DFT results

Ca2LaAg2Ge2 [R-3m], (11-20) surface, 4.6 Å film | HSE06 (remark: doubtful: it includes the strain energy of another functional's geometry) | surface energy: 0.7 J/m2
RuGa2(001) slab [Fddd, #70], 6.5 Å film | PBEsol | surface energy: 1.9 J/m2
ZnSnBi2(110) slab [I-42d, #122], 9.1 Å film | LDA (remark: doubtful: it includes the strain energy of another functional's geometry) | surface energy: 0.5 J/m2
V2CoNiSi2(11-20) slab [R-3m, #166], 3.8 Å film | PBEsol | surface energy: 2.1 J/m2
Sc4TiSb5(001) slab [I4/mmm, #139], 14.4 Å film | HSE06 (remark: doubtful: it includes the strain energy of another functional's geometry) | surface energy: 0.5 J/m2
TiWNi2Si2(010) slab [P21/m, #11], 3.6 Å film | PET-OMat-S (machine-learned potential) | surface energy: 2.3 J/m2
LaCrF6(001) slab [Fm-3m, #225], 8.4 Å film | PET-OMat-S (machine-learned potential) | surface energy: 0.5 J/m2
AuCu3(100) slab [I4/mmm, #139], 5.6 Å film | PBEsol | surface energy: 1.6 J/m2